DFT results

compound; space group; theory; result
Y2Rh5SiB2; P4/mbm, No. 127; DFT-r2SCAN; "NN Rh–B separation 2.26 angstrom; NN Rh–Si separation 2.64 angstrom; NN Y–B separation 2.66 angstrom"
C11H10Cl2N2; Cc, No. 9; r2SCAN+rVV10; "NN H–N separation 1.02 angstrom; NN C–H separation 1.08 angstrom; NN C–N separation 1.32 angstrom; shortest C–C distance 1.37 angstrom; NN C–Cl separation 1.74 angstrom"
Li4CoPtO6; C2; r2SCAN+U; "NN Co–O separation 1.89 angstrom; NN Pt–O separation 2.01 angstrom; NN Li–O separation 2.04 angstrom"
Fe2Pd2Pt; Immm, No. 71; DFT-r2SCAN; "NN Fe–Pd separation 2.63 angstrom; NN Fe–Pt separation 2.70 angstrom"
GaNpBr4; Imma, No. 74; r2SCAN+rVV10; "NN Np–Br separation 2.84 angstrom; NN Ga–Br separation 3.06 angstrom"
NiGa2Te4; P1, No. 1; r2SCAN+rVV10; "NN Ni–Te separation 2.53 angstrom; NN Ga–Te separation 2.63 angstrom"
AgAsO3; C2/c, No. 15; DFT-r2SCAN; "NN As–O separation 1.64 angstrom; NN Ag–O separation 2.29 angstrom"
Rb4Ac3BiS8; R-3m, No. 166; r2SCAN+rVV10; "NN Bi–S separation 2.90 angstrom; NN Ac–S separation 2.98 angstrom; NN Rb–S separation 3.35 angstrom"
Ba2HgF8; Immm, No. 71; DFT-r2SCAN; "NN Hg–F separation 2.00 angstrom; shortest F–F distance 2.56 angstrom; NN Ba–F separation 2.64 angstrom"
GdRhI; P-3m1, No. 164; r2SCAN+rVV10; "shortest Rh–Rh distance 2.47 angstrom; NN Gd–Rh separation 3.02 angstrom; NN Gd–I separation 3.21 angstrom"
V2WOs; Fm-3m, No. 225; DFT-r2SCAN; "NN V–Os separation 2.62 angstrom; NN V–W separation 2.62 angstrom"
C7H5CdN3S2; P21/c, No. 14; r2SCAN+rVV10; "NN C–H separation 1.08 angstrom; NN C–N separation 1.17 angstrom; NN C–S separation 1.63 angstrom; NN Cd–N separation 2.27 angstrom"
Y4SiPS2; P2/m, No. 10; DFT-r2SCAN; "NN Y–P separation 2.80 angstrom; NN Y–Si separation 2.80 angstrom; NN Y–S separation 2.86 angstrom"
C5H5CoN5O3; P-1, No. 2; r2SCAN+rVV10; "NN O–H separation 0.98 angstrom; NN C–H separation 1.08 angstrom; shortest N–N distance 1.15 angstrom; NN C–O separation 1.24 angstrom; NN C–N separation 1.33 angstrom; NN Co–N separation 2.08 angstrom"
Ra2ScCmO6; Fm-3m, No. 225; DFT-r2SCAN; "NN Sc–O separation 2.12 angstrom; nearest-neighbour distance d(Cm–O) 2.16 angstrom; NN Ra–O separation 3.03 angstrom"
La2Co3; Fdd2, No. 43; DFT-r2SCAN; "shortest Co–Co distance 2.33 angstrom; NN La–Co separation 2.83 angstrom"